compound & case & theory & result \\
\hline
gas-phase reaction BCl2(dmp) → BCl2 + dmp & dmp: 3-dimethylaminopropyl & PBE0-D3(BJ) & d$_{reactant}$(B-C), leaving ligand 1.603 Å; d$_{reactant}$(B-N), leaving ligand 1.652 Å; Σ(Wiberg-Mayer bond orders) to the leaving ligand 1.64; net Bader charge on the leaving group in the reactant -0.54 e; non-ZPE-corrected dissociation energy to fragments in their unrelaxed geometries 656 kJ/mol \\
the gas-phase reaction BH2(CF3) → BH2 + CF3 & - & PBE0-D3(BJ) & d$_{reactant}$(B-C), leaving ligand 1.596 Å; Σ(Wiberg-Mayer bond orders) to the leaving ligand 0.94; relaxed stretching force constant of the bond being broken 349 N/m; net Bader charge on the leaving group in the reactant -0.73 e; non-ZPE-corrected dissociation energy to fragments in their unrelaxed geometries 449 kJ/mol \\
the gas-phase reaction BMe2F → BMeF + Me & - & PBE0-D3(BJ) & d$_{reactant}$(B-C), leaving ligand 1.562 Å; Σ(Wiberg-Mayer bond orders) to the leaving ligand 1.01; relaxed stretching force constant of the bond being broken 379 N/m; net Bader charge on the leaving group in the reactant -0.66 e; non-ZPE-corrected dissociation energy to fragments in their unrelaxed geometries 491 kJ/mol \\
gas-phase reaction BHEt2 → BHEt + Et & - & PBE0-D3(BJ) & d$_{reactant}$(B-C), leaving ligand 1.561 Å; Σ(Wiberg-Mayer bond orders) to the leaving ligand 1.05; relaxed stretching force constant of the bond being broken 375 N/m; net Bader charge on the leaving group in the reactant -0.66 e; non-ZPE-corrected dissociation energy to fragments in their unrelaxed geometries 476 kJ/mol \\